Computed values

We ran HSE06 on r²SCAN+rVV10 geometries on Pca2₁ HfO2 with 6.25% Si on the cation sites ((001) thin film, -1% epitaxial strain, one Hf30Si2O64 SQS supercell, lowest unconstrained path found for ferroelectric switching of 32 f.u.) and found that its calculated band gap (at the transition state) is 6.2 eV. We ran r²SCAN+rVV10 on zinc blende AlN doped with 33.3% Y on the cation sites (σ = 0, single SQS configuration, Al32Y16N48) (remark: the same calculation in HSE06 missed its lab check) and found that its calculated band gap (counting any defect levels) is 3.0 eV. When Pca2₁ ZrO2 with 12.5% Ti on the cation sites ((001) film, equibiaxial strain -2%, one SQS realization, cell contents Zr28Ti4O64) is calculated with r²SCAN+rVV10 (remark: not checked against measurements), the calculated band gap (counting any defect levels) is 3.4 eV. We ran r²SCAN+rVV10 on the rock-salt phase of Al0.67Sc0.33N containing 4.17 at.% Ti (cation basis) and 4.17 at.% C (anion basis) (σ = 0, single SQS configuration, Al30Sc16Ti2C2N46) (remark: the same calculation in HSE06 missed its lab check) and found that its calculated band gap (counting any defect levels) is 1.2 eV. We ran HSE06 on r²SCAN+rVV10 geometries on vacancy-compensated Fe-doped Pca2₁ HfO2, Fe on 18.8% of cation sites and vacancies on 4.69% of O sites (σ = 0, single SQS configuration, Hf26Fe6O61) (remark: not checked against measurements) and found that its calculated band gap (counting any defect levels) is 3.4 eV. When monolayer PtSe2 on a polar monolayer of α-In2Se3-type Ga2S3 (1×1 on 1×1 cells, the polar layer strained to fit, the polar layer's dipole away from PtSe2, which lies on its sixfold side) is calculated with HSE06 on r²SCAN+rVV10 geometries (remark: not checked against measurements), the calculated band gap is 1.0 eV. We ran DFT (r2SCAN) on planar-constrained hexagonal h-AlN with 8.33% of the cations replaced by La (wz (0001) in-plane lattice, ε∥ = +3%, 1 SQS, Al44La4N48) (remark: the same calculation in HSE06 missed its lab check) and found that its calculated band gap (counting any defect levels) is 2.9 eV. When an antiparallel bilayer of boron phosphide on WS2 in AbA Cb stacking (sites lettered from the bottom, anions in capitals, strained to a common lattice) is calculated with HSE06 on r²SCAN+rVV10 geometries (remark: not checked against measurements), the calculated band gap is 1.3 eV.